First-principles data

| Compound | Symmetry | Case | observed | Theory | Remark | Surface energy σ [J m⁻²] |
|---|---|---|---|---|---|---|
| VO2(R) | - | (1 0 0) surface plane, 9.1 Å slab | - | GGA-PBEsol | doubtful | 0.68 |
| MnGaGe(0 0 1) surface | P4/nmm | 5.9 Å slab | - | GGA-PBE | - | 1.04 |
| PtSeTe | P3m1 | (11-20) surface, 11.8 Å film | - | DFT-LDA | doubtful: it includes the strain energy of another functional's geometry | 1.07 |
| Ge2Sb2Te5(0 1 0) surface | Cm | 12.0 Å slab | - | r²SCAN | - | 0.13 |
| ZrO2 | P42/nmc | (100) surface, 3.6 Å film | ZrO2 (tetragonal, P42/nmc): mean surface energy 0.9 J/m² (nanostructure, surface enthalpy, nanocrystalline samples, area from XRD crystallite size, oxide melt solution calorimetry) | GGA-PBEsol | - | 0.95 |
| Ga2Al3P2As3(0 1 0) surface | Cm | 4.0 Å slab | - | SCAN | doubtful: it includes the strain energy of another functional's geometry | 0.70 |
| SiC | C2/m | (100) surface, 14.9 Å film | SiC (hexagonal, P63mc): mean surface energy 3 J/m² | DFT-LDA | doubtful: it includes the strain energy of another functional's geometry | 1.56 |
| TiPdGe | P-62m | (10-10) surface, 9.6 Å film | - | PET-OMat-S (machine-learned potential) | - | 1.56 |
| Nb3Te4(0001) surface | P6_3/m | 5.4 Å slab | - | r2SCAN+rVV10 | doubtful: it includes the strain energy of another functional's geometry | 0.88 |
| CoNiSi4 | R-3m | (11-20) surface, 5.6 Å film | - | DFT-LDA | - | 1.95 |
| ZnSnN2(11-20) surface | R3m | 6.8 Å slab | - | GGA-PBE | - | 1.16 |
| TiGeSi(1 1 0) surface | F222 | 6.3 Å slab | - | r²SCAN | doubtful: it includes the strain energy of another functional's geometry | 1.61 |
| β-Ge3N4 | P63/m | (0001) surface, 7.7 Å film | - | DFT-LDA | doubtful: it includes the strain energy of another functional's geometry | 2.40 |
| FeMoSi2(1 0 0) surface | P2_1 | 9.3 Å slab | - | r²SCAN | doubtful: it includes the strain energy of another functional's geometry | 2.60 |
| ordered Sn0.5Si0.5O2(1 0 0) surface | Pmn2_1 | 7.4 Å slab | - | DFT-LDA | - | 1.99 |
| ordered Cd0.5Zn0.5Se(0 1 0) surface | Cm | 8.3 Å slab | - | DFT-LDA | doubtful: it includes the strain energy of another functional's geometry | 0.47 |